Compound, Symmetry, Case, Functional, Remark, Result
amorphous In-Ga-Zn-O (In:Ga:Zn = 3:1:1), -, "In atom (bonded to 6 O at 2.03 to 2.33 Å), sample 8, generated by quenching, no defect introduced", r2SCAN with semicore states, "such values missed their lab check, which had only other elements; a learned potential made the glass", C_Q(¹¹⁵In) 166 MHz
the aqueous cleavage of the Si-O bond of Si(OH)F2-OH by water (helped by H3PO4), -, "3 further explicit waters, etchant at 1 mol/L, associative path", r2SCAN-D4/SMD//B3LYP-D4, this method missed its lab check; the change with temperature is unreliable, log10 of the Eyring rate constant per bond (s⁻¹) at 80 °C and 1 M etchant 6.4; log10 of the Eyring rate constant per bond (s⁻¹) at 160 °C and 1 M etchant 5.6
cubic ordered Ga0.25Al0.75P, "P-43m, No. 215", "Ga-site Na, ordered compound, μi set to the pure elements", r2SCAN with HSE06 band edges, not checked against measurements, E_form (EF at midgap) 2.73 eV; ground-state defect charge for EF − EV = Eg/2 -2 e
Mg_6 cluster on a 1T-HfS2 monolayer, -, "most stable configuration found, no reaction with the surface", PBEsol, the same calculation in r2SCAN+rVV10 missed its lab check, energy released per atom when isolated adatoms aggregate into the cluster (positive if exothermic) -0.26 eV; detachment energy of one atom to an isolated adatom -0.44 eV; energy per metal atom referenced to the bulk phase of the metal 0.23 eV; energy released per atom on forming the adsorbed cluster from free gas-phase atoms (positive if exothermic) 1.49 eV; energy required to break up into separate 4- and 2-atom clusters on the surface 0.14 eV; energy required to break up into separate 3- and 3-atom clusters on the surface -0.18 eV